DFT results

CHCCHC adsorbed on Ir(111) was studied in r2SCAN+rVV10//rev-vdW-DF2 (remark: the same calculation in rev-vdW-DF2 missed its lab check), where its ΔE_form (ref. CH₄(g) and H₂(g)) equals 4.56 eV. Within optB88-vdW//rev-vdW-DF2, CH₃C(CH)N_ads on nickel (111) (remark: the same calculation in rev-vdW-DF2 missed its lab check) is found to have a formation energy relative to CH₄(g), NH₃(g) and H₂(g) of 2.95 eV. Al(CH₃)F adsorbate on RuAl(100), Al-terminated was studied in rev-vdW-DF2 (remark: this method missed its lab check), where its ΔE_form (ref. Al(s), CH₄(g), HF(g), H₂(g)) equals -1.61 eV. acac adsorbed on Al-terminated θ-CuAl2(001) precovered with 10.9 O per nm² (1.83 nm² cell, acac: acetylacetonate) was studied in r2SCAN+rVV10//rev-vdW-DF2 (remark: the same calculation in rev-vdW-DF2 missed its lab check on clean surfaces; the surface itself rearranges; the layer rearranges into a higher form than its reference, and a lower one may exist; an adsorbed state may be short-lived; the layer has a lower arrangement that the search missed), where its formation energy relative to CH₄(g), H₂O(g) and H₂(g) equals 2.93 eV. an O vacancy near the interface of SiO₂ on the (0001) and (000-1) faces of 4H-SiC (4.0 Å into the amorphous SiO2 from interface 1, the Si face, (0001), of 4H-SiC against SiO2, at a site bonded to 2 Si, Fermi level at the VBM of 4H-SiC, against O2 molecules) was studied in DFT-HSE06 (remark: one site in one model; a nearby site is lower; a lower state of another sort isn't counted; not checked against measurements), where its E_f (q = +2) equals 6.29 eV. CCC(CH3)CO adsorbed on Ru(10-15) was studied in r2SCAN+rVV10//rev-vdW-DF2 (remark: the same calculation in rev-vdW-DF2 missed its lab check), where its formation energy relative to CH₄(g), H₂O(g) and H₂(g) equals 4.79 eV. Within DFT-r2SCAN, N_O in low-density a-InGaZnO₄ (4.75 g/cm³) (oxygen position formerly bound to gallium (1.82 Å) and indium (2.06, 2.11 Å), electron chemical potential at the CBM, atomic references ½N₂ and ½O₂) (remark: a learned potential made the glass; not checked against measurements, and a related check on crystals missed; a single hole may be bound too weakly; one site in one model) is found to have an E_f (q = 0) of 4.75 eV. Within DFT-r2SCAN, interstitial H near the interface of orthorhombic Hf0.5Zr0.5O2(100) on amorphous SiO2 (0.9 Å into the amorphous SiO2 from interface 1, bonded to 1 O at charge +1, bonded to 1 Si at charge -1, Fermi level at the VBM of orthorhombic Hf0.5Zr0.5O2, against H2 molecules) (remark: one site in one model; not checked against measurements) is found to have an E_f (q = +1) of -2.91 eV and an E_f (q = -1) of 3.45 eV. Within HISS, interstitial F in non-crystalline In-Ga oxide of metal ratio In:Ga = 2:1 (site where it relaxes to a fluoride ion in the -1 charge state, d(F–In) = 2.13, 2.25, 2.45 Å, EF = EC, μ_F = ½E(F₂)) (remark: a learned potential made the glass; not checked against measurements; one site in one model) is found to have an E_f (q = -1) of -3.63 eV. chlorine interstitial (Cl_i) in a-In-Ga-Zn-O with In:Ga:Zn = 3:1:1 (site where it sits as a chloride ion in charge state -1, Cl bonded to two Ga atoms at 2.35 and 2.68 Å, EF at the CBM, relative to ½Cl₂) was studied in DFT-r2SCAN (remark: a learned potential made the glass; not checked against measurements; one site in one model), where its E_f (q = -1) equals -0.01 eV. Cl on O's site in amorphous In-Ga-Zn oxide (In:Ga:Zn = 1:1:4) (at an O site originally bonded to Zn at 1.97 Å, Zn at 1.97 Å, In at 2.08 Å, In at 2.48 Å, Fermi level at the conduction band minimum, against ½Cl2 and ½O2) was studied in HSE06 (relaxed in HSE06) (remark: a learned potential made the glass; not checked against measurements; one site in one model; includes a lasting rearrangement of the glass), where its E_f (q = +1) equals 1.13 eV and its E_f (q = -1) equals 3.11 eV. Within optB88-vdW//rev-vdW-DF2, surface-bound OSiO on silicon-terminated C54-TiSi₂(111) (remark: the same calculation in rev-vdW-DF2 missed its lab check) is found to have a formation energy relative to H₂O(g), SiH₄(g) and H₂(g) of -2.38 eV. Within DFT-HSE06, chlorine interstitial (Cl_i) in a-In-Ga-Zn-O with In:Ga:Zn = 4:1:1 (at a site where it rests at charge -1 as a chloride ion, with Cl bonded to Ga at 2.57 Å, Zn at 2.72 Å, Zn at 2.82 Å, In at 2.82 Å, Fermi level at the conduction band minimum, against ½Cl2) (remark: a learned potential made the glass; not checked against measurements; one site in one model) is found to have an E_f (q = -1) of -0.58 eV. Within RPBE//rev-vdW-DF2, RhCl* on O-precovered Rh(111), 9.9 O nm⁻² (simulation cell of 1.01 nm² in the surface plane) (remark: the same calculation in rev-vdW-DF2 missed its lab check on clean surfaces; the layer rearranges into a higher form than its reference, and a lower one may exist; the search may have missed a lower arrangement of the layer) is found to have a ΔEf (vs. Rh(s), HCl(g), H₂(g)) of 1.44 eV and a change in adsorption energy relative to the clean surface (positive = weaker binding) of 0.91 eV. CoCl adsorbed on Si-terminated CoSi₂(111) precovered with 8.1 Cl per nm² (simulation cell of 1.12 nm² in the surface plane) was studied in rev-vdW-DF2 (remark: this method missed its lab check on clean surfaces; the layer rearranges into a higher form than its reference, and a lower one may exist), where its ΔEf (vs. Co(s), HCl(g), H₂(g)) equals 1.23 eV and its change in adsorption energy relative to the clean surface (positive = weaker binding) equals 2.40 eV. near-interfacial O_i defect in an a-Al₂O₃/a-InGa₃Zn₂O₈ stack (2.9 Å inside a-Al₂O₃ from interface 2, coordinated by 2 O (q = +2) or 3 Al (q = -2), EF = EV of a-InGa₃Zn₂O₈, O₂ molecule reference) was studied in DFT-HSE06 (remark: one site in one model; not checked against measurements), where its E_f (q = +2) equals -0.62 eV, its E_f (q = +1) equals -0.33 eV, its E_f (q = 0) equals 1.27 eV, its E_f (q = -1) equals 3.64 eV and its E_f (q = -2) equals 5.83 eV. Within DFT-r2SCAN, interstitial F in amorphous In-Ga-Zn oxide (In:Ga:Zn = 1:3:6) (at a site where it rests at charge -1 as a fluoride ion, with F bonded to Zn at 1.98 Å, Zn at 1.98 Å, Fermi level at the conduction band minimum, against ½F2) (remark: a learned potential made the glass; not checked against measurements; one site in one model) is found to have an E_f (q = -1) of -3.22 eV. Within DD-PBE0, self-trapped holes (peroxide, charge state +2) in amorphous In-Zn-O (In:Zn = 1:2) (on atoms within a few Å of an O site at the top of the valence band, originally bonded to Zn at 1.91 Å, Zn at 2.00 Å, In at 2.11 Å, Zn at 2.40 Å, Fermi level at the conduction band minimum, against the perfect film) (remark: a learned potential made the glass; not checked against measurements, and a related check on crystals missed; one site in one model) is found to have an E_f (q = +2) of 3.07 eV. CH₃CH₂CH₂/NiSi(111) with mixed Ni/Si termination was studied in optB88-vdW//rev-vdW-DF2 (remark: the same calculation in rev-vdW-DF2 missed its lab check), where its ΔE_form (ref. CH₄(g) and H₂(g)) equals 0.69 eV. Mo(EtCp)2 adsorbed on Mo(110) was studied in rev-vdW-DF2 (remark: this method missed its lab check), where its ΔEf (vs. Mo(s), CH₄(g), H₂(g)) equals 10.15 eV. an O vacancy near the interface of HfO₂/SiO₂ on the (001) surface of Si (0.1 Å into the amorphous HfO2 from interface 2, the first interface of SiO2 with HfO2, at a site bonded to 2 Hf + 1 Si, Fermi level at the VBM of Si, against O2 molecules) was studied in HISS (remark: one site in one model; the defect moves or rebonds away from this site; not checked against measurements), where its E_f (q = +1) equals 5.88 eV. Within HISS, interstitial H near the interface of Si₃N₄ on the polar faces of GaN (0.9 Å into the amorphous Si3N4 from interface 2, the N face, (000-1), of GaN against Si3N4, bonded to 1 N at charge +1, bonded to 1 Si at charge -1, Fermi level at the VBM of GaN, against H2 molecules) (remark: one site in one model; not checked against measurements) is found to have an E_f (q = +1) of -3.79 eV, an E_f (q = 0) of 1.44 eV and an E_f (q = -1) of 3.14 eV. CH₂CHC adsorbate on NiSi₂(111), Si-terminated was studied in optB88-vdW//rev-vdW-DF2 (remark: the same calculation in rev-vdW-DF2 missed its lab check), where its ΔE_form (ref. CH₄(g) and H₂(g)) equals 3.60 eV. Within r2SCAN+rVV10//rev-vdW-DF2, OH adsorbed on Si-terminated ZrSi2(021) (axes c < a < b) (remark: the same calculation in rev-vdW-DF2 missed its lab check) is found to have a ΔE_form (ref. H₂O(g) and H₂(g)) of -1.59 eV.